According to PET-MAD-S 1.6 (machine-learned potential), a two-dimensional structure of ordered ZrNCl0.75Br0.25 has a mean 2D Young's modulus of 134.0 N/m.
According to DFT-PBEsol, a two-dimensional structure of SrSnF2I2 has a mean 2D Young's modulus of 50.52 N/m.
According to PET-OMAD-S (machine-learned potential), a two-dimensional structure of GeTiO3 has a mean 2D Young's modulus of 115.6 N/m.
At the DFT-PBE level, a sheet of MoSSe shows a mean 2D Young's modulus of 112.8 N/m.
At the PET-OMat-S (machine-learned potential) level, a two-dimensional structure of SrBi2Te4 shows a mean 2D Young's modulus of 60.11 N/m.
According to SevenNet-l3i5 (machine-learned potential), a two-dimensional structure of Si has a mean 2D Young's modulus of 76.11 N/m.
At the DFT-PBEsol level, a two-dimensional structure of ordered W0.5Mo0.5Se2 shows a mean 2D Young's modulus of 119.5 N/m.
At the PBE+SOC level, a two-dimensional structure of TiS2 shows a mean 2D Young's modulus of 73.89 N/m.
According to DFT-PBE, a sheet of ZrS2 has a mean 2D Young's modulus of 72.58 N/m.
According to DFT-PBE, a sheet of GeO2 has a mean 2D Young's modulus of 53.14 N/m.
According to PET-OMat-S (machine-learned potential), a two-dimensional structure of Ge has a mean 2D Young's modulus of 32.24 N/m.
At the DFT (LDA) level, a sheet of PbSb2Se2Te2 shows a mean 2D Young's modulus of 75.16 N/m.
At the PET-MAD-S 1.6 (machine-learned potential) level, a two-dimensional structure of Ga2Te3 shows a mean 2D Young's modulus of 55.40 N/m.
At the DFT-r2SCAN level, a two-dimensional structure of TiO2 shows a mean 2D Young's modulus of 167.4 N/m.
According to DFT-PBE, a sheet of TlGaSSe has a mean 2D Young's modulus of 49.20 N/m.
According to CHGNet 0.3.0 (machine-learned potential), a sheet of HfSSe has a mean 2D Young's modulus of 23.69 N/m.